When unstrained SnCu3 (orthorhombic Cu3Ti type, Pmmn) is measured, the density is 8.9 g/cm³. With r²SCAN, we obtain for hexagonal SnCu3 [#194] (-1% biaxial strain in the (0001) plane) a lattice constant a of 5.481 Å, a lattice constant c of 4.277 Å, a density of 9.232 g/cm³, a mean distance to the nearest neighbour of 2.602 Å, a shortest distance from Cu to its first shell of neighbours of 2.562 Å and a longest distance from Cu to its first shell of neighbours of 2.919 Å. With PET-OMat-S (machine-learned potential), we obtain for LiScAuTl [F-43m] a bulk modulus of 76 GPa. Calculations on Ti3AlC [Pm-3m] with LAK yield a density of states within about 0.2 eV of the Fermi level of 0.583 states/eV per atom. With r²SCAN, we obtain for orthorhombic SnCd2O4 [#55] a longest distance from O to its first shell of neighbours of 2.446 Å.